Simulation summary

formula & symmetry & case & theory & surface energy [J/m²] \\
\hline
SrAuIn & Pnma & (101) surface & r2SCAN meta-GGA & 0.6 \\
Co3Ni & P63/mmc & (30-31) surface plane & r2SCAN meta-GGA & 2.6 \\
Ti15TaS32 & R-3m & (02-21) surface plane & r2SCAN meta-GGA & 0.6 \\
Sc16MgCo24Ir7 & C2/m & (10-1) surface plane & r2SCAN meta-GGA & 2.0 \\
Y2Be2SiO7 & P-421m & (201) surface & r2SCAN meta-GGA & 1.5 \\
SrSeO3 & P21/m & (11-2) surface plane & r2SCAN meta-GGA & 0.4 \\
SrLaIn & P63/mmc & (11-23) surface & r2SCAN meta-GGA & 0.8 \\
TiCu3 & Pmmn & (011) surface & r2SCAN meta-GGA & 2.0 \\
LuSnO & P4/nmm & (101) surface & r2SCAN meta-GGA & 0.9 \\
SrV2O5 & Pmmn & (111) surface plane & r2SCAN+rVV10 & 1.0 \\
HgCd7In16Br32 & C2/m & (021) surface plane & r2SCAN meta-GGA & 0.1 \\
CaNb2O6 & P21/c & (21-1) surface plane & r2SCAN meta-GGA & 1.0 \\
AuZn5 & P-62m & (10-13) surface plane & r2SCAN meta-GGA & 0.9 \\
GdY3Fe4O12 & Pm & (100) surface plane & r2SCAN meta-GGA & 1.4 \\
AgSi29N40 & P1 & (010) surface plane & r2SCAN meta-GGA & 2.1 \\
HfPtGe & Pnma & (013) surface & r2SCAN meta-GGA & 1.8 \\
ZrTe4 & I41/a & (211) surface plane & r2SCAN meta-GGA & 0.2 \\
TiVRe2 & Fm-3m & (100) surface plane & r2SCAN meta-GGA & 3.6 \\
HoMgNi & Cmcm & (111) surface plane, treated as non-magnetic & r2SCAN meta-GGA & 1.1 \\
BeSiSb2 & I-42d & (100) surface & r2SCAN+rVV10 & 0.9 \\
Tb2Zn2Ga3 & Cmcm & (111) surface plane & r2SCAN meta-GGA & 1.3 \\
ScW24Mo7 & Fm-3m & (110) surface plane & r2SCAN meta-GGA & 3.3 \\
GaPb2Sb & I-42d & (001) surface plane & DFT (PBEsol) & 0.4 \\
La3YO & Pm-3m & (111) surface plane & r2SCAN+rVV10 & 1.1 \\
HfTi3 & P63/mmc & (30-31) surface plane & DFT (PBEsol) & 2.1 \\
Ag8Zn4Sc3NbF28 & P1 & (010) surface & r2SCAN meta-GGA & 0.3 \\
Ni2Ga3 & P-3m1 & (11-20) surface, no spin & r2SCAN meta-GGA & 1.4 \\
alpha-MnMoO4 & - & (001) surface plane & r2SCAN+U+rVV10 & 0.5 \\
Ag2BeSiSe4 & I-4 & (110) surface plane & r2SCAN+rVV10 & 0.7 \\
YSc2Mg2 & I4/mmm & (101) surface plane & r2SCAN meta-GGA & 1.1 \\
Ba2ReN3 & Cmce & (101) surface plane & r2SCAN meta-GGA & 0.5 \\
Mg2MnGa3 & Cmcm & (110) surface plane & r2SCAN meta-GGA & 0.8 \\